Calculated properties

transition-state theory on ωB97M-V//PBE0-D3(BJ) predicts that the gas-phase reaction InMe2(dmp) + H2O → InMe2(OH) + NMe2Pr (dmp: 3-dimethylaminopropyl) (remark: not checked against measurements; the barrier from the reactants' complex may be much higher) has a log10 of the rate per molecule in s⁻¹ under 100 Pa of the co-reactant (200 °C) of -6.3, a log10 of the rate per molecule in s⁻¹ under 100 Pa of the co-reactant (300 °C) of -4.8 and a log10 of the rate per molecule in s⁻¹ under 100 Pa of the co-reactant (400 °C) of -3.7. transition-state theory on ωB97M-V//PBE0-D3(BJ) gives the gas-phase reaction SiMe2(OMe)2 + HF → SiMe2F(OMe) + MeOH (remark: not checked against measurements; the barrier from the reactants' complex may be much higher) a log10 of the rate per molecule in s⁻¹ under 100 Pa of the co-reactant (200 °C) of -3.6, a log10 of the rate per molecule in s⁻¹ under 100 Pa of the co-reactant (300 °C) of -2.6 and a log10 of the rate per molecule in s⁻¹ under 100 Pa of the co-reactant (400 °C) of -1.9. transition-state theory on ωB97M(2)//PBE0-D3(BJ) predicts that the gas-phase reaction MoF6 + SiH4 → MoHF5 + SiH3F (remark: not checked against measurements) has a log10 of the rate per molecule in s⁻¹ under 100 Pa of the co-reactant (200 °C) of -8.1, a log10 of the rate per molecule in s⁻¹ under 100 Pa of the co-reactant (300 °C) of -6.2 and a log10 of the rate per molecule in s⁻¹ under 100 Pa of the co-reactant (400 °C) of -4.8. transition-state theory on ωB97M-V//PBE0-D3(BJ) gives the gas-phase reaction MgCp2 + HF → MgCpF + CpH (remark: not checked against measurements; the reactants first form a complex; the barrier from the reactants' complex may be much higher) a log10 of the rate per molecule in s⁻¹ under 100 Pa of the co-reactant (200 °C) of 5.9, a log10 of the rate per molecule in s⁻¹ under 100 Pa of the co-reactant (300 °C) of 5.4 and a log10 of the rate per molecule in s⁻¹ under 100 Pa of the co-reactant (400 °C) of 5.2. transition-state theory on ωB97M-V//PBE0-D3(BJ) predicts that the gas-phase reaction SiMe2(OMe)2 + NH3 → SiMe(NH2)(OMe)2 + CH4 (remark: not checked against measurements; the barrier from the reactants' complex may be much higher) has a log10 of the rate per molecule in s⁻¹ under 100 Pa of the co-reactant (200 °C) of -20.3, a log10 of the rate per molecule in s⁻¹ under 100 Pa of the co-reactant (300 °C) of -16.4 and a log10 of the rate per molecule in s⁻¹ under 100 Pa of the co-reactant (400 °C) of -13.5. transition-state theory on PBE0-D3(BJ) gives the gas-phase reaction SrCp2 + HF → SrCpF + CpH (remark: not checked against measurements; the saddle lies below the separated products; the reactants first form a complex; the barrier from the reactants' complex may be much higher; at the collision or kT/h limit) a log10 of the rate per molecule in s⁻¹ under 100 Pa of the co-reactant (200 °C) of 6.9 and a log10 of the rate per molecule in s⁻¹ under 100 Pa of the co-reactant (300 °C) of 6.9. transition-state theory on CCSD(T)//PBE0-D3(BJ) gives the gas-phase reaction Cu(dmap) + H2O → Cu(OH) + Hdmap (dmap: 1-dimethylamino-2-propoxo) (remark: not checked against measurements; the saddle lies below the separated products; a large T1 diagnostic; the reactants first form a complex; the barrier from the reactants' complex may be much higher) a log10 of the rate per molecule in s⁻¹ under 100 Pa of the co-reactant (200 °C) of -0.1, a log10 of the rate per molecule in s⁻¹ under 100 Pa of the co-reactant (300 °C) of 1.3 and a log10 of the rate per molecule in s⁻¹ under 100 Pa of the co-reactant (400 °C) of 2.2. transition-state theory on r²SCAN-D4//ωB97M-V predicts that the gas-phase reaction Ir(hfac)(CO)2 + H2 → IrH(CO)2 + Hhfac (hfac: hexafluoroacetylacetonato) (remark: not checked against measurements; the saddle lies below the separated products; oxidative addition wasn't searched) has a log10 of the rate per molecule in s⁻¹ under 100 Pa of the co-reactant (200 °C) of -9.9, a log10 of the rate per molecule in s⁻¹ under 100 Pa of the co-reactant (300 °C) of -6.2 and a log10 of the rate per molecule in s⁻¹ under 100 Pa of the co-reactant (400 °C) of -3.6. transition-state theory on ωB97M-V//PBE0-D3(BJ) predicts that the gas-phase reaction In(iPr-amd)3 + H2O → In(OH)(iPr-amd)2 + HiPr-amd (iPr-amd: N,N'-diisopropylacetamidinato) (remark: not checked against measurements; the saddle lies below the separated products; the barrier from the reactants' complex may be much higher) has a log10 of the rate per molecule in s⁻¹ under 100 Pa of the co-reactant (200 °C) of 0.5, a log10 of the rate per molecule in s⁻¹ under 100 Pa of the co-reactant (300 °C) of 0.7 and a log10 of the rate per molecule in s⁻¹ under 100 Pa of the co-reactant (400 °C) of 0.8. transition-state theory on ωB97M-V//PBE0-D3(BJ) gives the gas-phase reaction Si3H8 + HF → SiH(SiH3)2F + H2 (remark: not checked against measurements; the barrier from the reactants' complex may be much higher) a log10 of the rate per molecule in s⁻¹ under 100 Pa of the co-reactant (200 °C) of -11.3, a log10 of the rate per molecule in s⁻¹ under 100 Pa of the co-reactant (300 °C) of -8.8 and a log10 of the rate per molecule in s⁻¹ under 100 Pa of the co-reactant (400 °C) of -7.0. transition-state theory on PBE0-D3(BJ) predicts that the gas-phase reaction SbF3 + H2O → SbF2(OH) + HF (remark: not checked against measurements; the saddle lies below the separated products; the barrier from the reactants' complex may be much higher) has a log10 of the rate per molecule in s⁻¹ under 100 Pa of the co-reactant (200 °C) of 0.0, a log10 of the rate per molecule in s⁻¹ under 100 Pa of the co-reactant (300 °C) of 0.5 and a log10 of the rate per molecule in s⁻¹ under 100 Pa of the co-reactant (400 °C) of 0.9. transition-state theory on r²SCAN-D4//PBE0-D3(BJ) predicts that the gas-phase reaction SiH2(NEt2)2 + HF → SiHF(NEt2)2 + H2 (remark: not checked against measurements; the barrier from the reactants' complex may be much higher) has a log10 of the rate per molecule in s⁻¹ under 100 Pa of the co-reactant (200 °C) of -7.3, a log10 of the rate per molecule in s⁻¹ under 100 Pa of the co-reactant (300 °C) of -5.7 and a log10 of the rate per molecule in s⁻¹ under 100 Pa of the co-reactant (400 °C) of -4.6. transition-state theory on r²SCAN-D4//PBE0-D3(BJ) gives the gas-phase reaction TiI4 + HF → TiFI3 + HI (remark: not checked against measurements; the barrier from the reactants' complex may be much higher) a log10 of the rate per molecule in s⁻¹ under 100 Pa of the co-reactant (200 °C) of 1.3, a log10 of the rate per molecule in s⁻¹ under 100 Pa of the co-reactant (300 °C) of 1.7 and a log10 of the rate per molecule in s⁻¹ under 100 Pa of the co-reactant (400 °C) of 2.0. transition-state theory on ωB97M(2)//PBE0-D3(BJ) gives the gas-phase reaction Zr(NEtMe)4 + H2S → Zr(NEtMe)3(SH) + HNEtMe (remark: not checked against measurements; the barrier from the reactants' complex may be much higher) a log10 of the rate per molecule in s⁻¹ under 100 Pa of the co-reactant (200 °C) of 0.7, a log10 of the rate per molecule in s⁻¹ under 100 Pa of the co-reactant (300 °C) of 0.9 and a log10 of the rate per molecule in s⁻¹ under 100 Pa of the co-reactant (400 °C) of 1.0. transition-state theory on r²SCAN-D4//PBE0-D3(BJ) gives the gas-phase reaction Hf(OtBu)4 + H2O → Hf(OH)(OtBu)3 + tBuOH (remark: not checked against measurements; the saddle lies below the separated products; the reactants first form a complex; the barrier from the reactants' complex may be much higher) a log10 of the rate per molecule in s⁻¹ under 100 Pa of the co-reactant (200 °C) of 1.3, a log10 of the rate per molecule in s⁻¹ under 100 Pa of the co-reactant (300 °C) of 1.0 and a log10 of the rate per molecule in s⁻¹ under 100 Pa of the co-reactant (400 °C) of 0.9. transition-state theory on ωB97M(2)//PBE0-D3(BJ) predicts that the gas-phase reaction SiH3Me + H2O → SiH2Me(OH) + H2 (remark: not checked against measurements; the barrier from the reactants' complex may be much higher) has a log10 of the rate per molecule in s⁻¹ under 100 Pa of the co-reactant (200 °C) of -14.2, a log10 of the rate per molecule in s⁻¹ under 100 Pa of the co-reactant (300 °C) of -11.2 and a log10 of the rate per molecule in s⁻¹ under 100 Pa of the co-reactant (400 °C) of -9.0. transition-state theory on r²SCAN-D4//PBE0-D3(BJ) gives the gas-phase reaction Sn(tBu)(NMe2)3 + HF → Sn(tBu)F(NMe2)2 + HNMe2 (remark: not checked against measurements; the reactants first form a complex; the barrier from the reactants' complex may be much higher; at the collision or kT/h limit) a log10 of the rate per molecule in s⁻¹ under 100 Pa of the co-reactant (400 °C) of 6.9. transition-state theory on ωB97M(2)//PBE0-D3(BJ) gives the gas-phase reaction Ta(OEt)5 + H2S → Ta(OEt)4(SH) + EtOH (remark: not checked against measurements; the saddle lies below the separated products; the barrier from the reactants' complex may be much higher) a log10 of the rate per molecule in s⁻¹ under 100 Pa of the co-reactant (200 °C) of 0.0, a log10 of the rate per molecule in s⁻¹ under 100 Pa of the co-reactant (300 °C) of 0.3 and a log10 of the rate per molecule in s⁻¹ under 100 Pa of the co-reactant (400 °C) of 0.5. transition-state theory on PBE0-D3(BJ) predicts that the gas-phase reaction Ti(OtBu)4 + H2 → TiH(OtBu)3 + tBuOH (remark: not checked against measurements; the saddle lies below the separated products) has a log10 of the rate per molecule in s⁻¹ under 100 Pa of the co-reactant (200 °C) of -12.3, a log10 of the rate per molecule in s⁻¹ under 100 Pa of the co-reactant (300 °C) of -9.6 and a log10 of the rate per molecule in s⁻¹ under 100 Pa of the co-reactant (400 °C) of -7.6. transition-state theory on r²SCAN-D4//PBE0-D3(BJ) gives the gas-phase reaction LaCp3 + HF → LaCp2F + CpH (remark: not checked against measurements; the saddle lies below the separated products; the reactants first form a complex; the barrier from the reactants' complex may be much higher) a log10 of the rate per molecule in s⁻¹ under 100 Pa of the co-reactant (300 °C) of 6.8 and a log10 of the rate per molecule in s⁻¹ under 100 Pa of the co-reactant (400 °C) of 6.3. transition-state theory on ωB97M-V//PBE0-D3(BJ) predicts that the gas-phase reaction Cu(dmap)2 + NH3 → Cu(NH2)(dmap) + Hdmap (dmap: 1-dimethylamino-2-propoxo) (remark: not checked against measurements; the saddle lies below the separated products; the barrier from the reactants' complex may be much higher) has a log10 of the rate per molecule in s⁻¹ under 100 Pa of the co-reactant (200 °C) of -3.1, a log10 of the rate per molecule in s⁻¹ under 100 Pa of the co-reactant (300 °C) of -2.2 and a log10 of the rate per molecule in s⁻¹ under 100 Pa of the co-reactant (400 °C) of -1.6. transition-state theory on r²SCAN-D4//ωB97M-V gives the gas-phase reaction Y(iPr-fmd)3 + H2O → Y(OH)(iPr-fmd)2 + HiPr-fmd (iPr-fmd: N,N'-diisopropylformamidinato) (remark: not checked against measurements; the saddle lies below the separated products; the reactants first form a complex; the barrier from the reactants' complex may be much higher; at the collision or kT/h limit) a log10 of the rate per molecule in s⁻¹ under 100 Pa of the co-reactant (200 °C) of 7.0 and a log10 of the rate per molecule in s⁻¹ under 100 Pa of the co-reactant (300 °C) of 6.9. transition-state theory on ωB97M(2)//PBE0-D3(BJ) predicts that the gas-phase reaction Rh(EtCp)(cod) + NH3 → Rh(NH2)(cod) + EtCpH (cod: 1,5-cyclooctadiene) (remark: not checked against measurements; the saddle lies below the separated products; the barrier from the reactants' complex may be much higher) has a log10 of the rate per molecule in s⁻¹ under 100 Pa of the co-reactant (200 °C) of -17.1, a log10 of the rate per molecule in s⁻¹ under 100 Pa of the co-reactant (300 °C) of -12.8 and a log10 of the rate per molecule in s⁻¹ under 100 Pa of the co-reactant (400 °C) of -10.6. transition-state theory on r²SCAN-D4//PBE0-D3(BJ) predicts that the gas-phase reaction B(OiPr)3 + HF → BF(OiPr)2 + iPrOH (remark: not checked against measurements; the barrier from the reactants' complex may be much higher) has a log10 of the rate per molecule in s⁻¹ under 100 Pa of the co-reactant (200 °C) of -3.3, a log10 of the rate per molecule in s⁻¹ under 100 Pa of the co-reactant (300 °C) of -2.3 and a log10 of the rate per molecule in s⁻¹ under 100 Pa of the co-reactant (400 °C) of -1.5.